With HSE06 ΔSCF on r²SCAN+rVV10 geometries, we obtain for a C atom (bonded to H, O and 2 C) of intact adsorbed AlMe2(OiPr) on bare monoclinic HfO2(001) (coverage 0.95 per nm²) (remark: its lab check passed, but had no case like this; the surface is metastable, as it has a lower form; at best metastable, as a reacted form is lower; a bond of the surface opens) a BE(C 1s) relative to E_vac of the surface prior to adsorption (single-line experimental calibration) of 292.19 eV.

Calculations on the SiH2Cl2* → SiH2Cl* + Cl* reaction on CO-precovered (6.2 CO/nm²) RuSi(110) of CsCl type with Ru/Si termination (0.97 nm² of surface per periodic cell) with harmonic transition-state theory on RPBE//rev-vdW-DF2 (remark: the surface itself rearranges) yield a base-10 logarithm of the per-site reverse rate constant in s⁻¹ at 300 °C and unit coverages of 3.9.

Calculations on an O atom (bonded to 3 Ga; 3.26 Å from the defect) at interstitial H (charge +1; as a hydroxyl; nearest metals Ga at 2.4 Å, Ga at 2.5 Å, Ga at 3.0 Å, Ga at 3.1 Å and Ga at 3.2 Å) in amorphous Ga2O3 with HSE06 on r²SCAN geometries (remark: such values missed their lab check; a learned potential made the glass) yield a C_Q(¹⁷O) of 5.36 MHz.

Calculations on an In atom (bonded to 6 O; 3.72 Å from the defect) at an O vacancy (charge +2; the missing O was bonded to 2 In and 1 Ga; nearest metals Ga at 1.9 Å, In at 2.5 Å, In at 2.8 Å, In at 3.2 Å and In at 3.6 Å) in amorphous oxide of In and Ga in the atomic ratio 2:1 with LAK on r²SCAN geometries (remark: such values missed their lab check, which had only other elements; a learned potential made the glass; includes a lasting rearrangement of the glass) yield an indium-115 quadrupolar coupling C_Q of -152 MHz.